alpha-quartz GeO2 (P3121), Al on Ge's site next to N on O's site, charge +1, C1 symmetry | RPBE at r2SCAN's lattice | length of the defect's N-O bond: 1.342 Å
HZO (Pc), aluminum on the hafnium site next to nitrogen on the oxygen site, polar orthorhombic phase, alternating Hf and Zr (001) planes, +1 charge state, 3-fold coordinated O site, C1 symmetry | r2SCAN meta-GGA | length of the defect's N-O bond: 1.421 Å | ⟨d(Al–O)⟩ over 2 O neighbors of the defect Al: 1.832 Å | total spin moment m<sub>spin</sub>: 1 Bohr magnetons
monoclinic zirconium oxide, nitrogen on the oxygen site next to strontium on the zirconium site, defect charge -1, O site with CN = 3, C1 point symmetry | PBEsol at r2SCAN's lattice | length of the defect's N-O bond: 1.499 Å
o-hafnium dioxide (Pca2<sub>1</sub>), aluminum on the hafnium site next to nitrogen on the oxygen site, defect charge +1, O site with CN = 3, C1 point symmetry | RPBE at r2SCAN's lattice | length of the defect's N-O bond: 1.430 Å | ⟨d(Al–O)⟩ over 2 O neighbors of the defect Al: 1.847 Å